Computed values

Crystal & Symmetry & System & Theory & Length of lattice vector a [Å] & Cell length c [Å] & Average nearest-neighbor distance at the 6-coordinate dopant site [Å] & ΔV$_{atom}$/V$_{atom}$ [%] \\
\hline
Nb$_{2}$AuC & P6$_{3}$/mmc, no. 194 & Ge substituting for C, 1 out of 8 & r2SCAN & 3.229 & 13.73 & 2.413 & 3.581 \\